Simulation summary

TmZrSb (thulium zirconium antimonide) (I4/mmm) by r2SCAN meta-GGA => unscreened Drude plasma energy 3.46 eV, lowest bare plasma energy over all polarisations 2.75 eV, lowest plasmon energy ħω_pl 16.35 eV, solar absorptance of an opaque sample 50 %, light transmittance τv of a 10 nm layer 33 %, hyperbolic bandwidth 0.00 eV
CaPtP₂ (calcium platinum phosphide) (P2/m) by r2SCAN meta-GGA => unscreened Drude plasma energy 2.17 eV, lowest bare plasma energy over all polarisations 1.38 eV, lowest plasmon energy ħω_pl 16.64 eV, solar absorptance of an opaque sample 62 %, light transmittance τv of a 10 nm layer 32 %, hyperbolic bandwidth 0.00 eV
Sr-Ir-Ga-Sn compound SrIrGaSn (R3m) by r2SCAN meta-GGA => unscreened Drude plasma energy 4.55 eV, lowest bare plasma energy over all polarisations 3.50 eV, lowest plasmon energy ħω_pl 13.69 eV, plasmonic figure of merit −ε′/ε″ at 633 nm 0.66, solar absorptance of an opaque sample 46 %, light transmittance τv of a 10 nm layer 39 %
Mg-Pd-Zn compound Mg₂Pd₈Zn (P4/mmm) by r2SCAN meta-GGA => unscreened Drude plasma energy 4.17 eV, lowest bare plasma energy over all polarisations 4.12 eV, plasmonic figure of merit −ε′/ε″ at 633 nm 0.28, solar absorptance of an opaque sample 35 %, light transmittance τv of a 10 nm layer 26 %, hyperbolic bandwidth 0.00 eV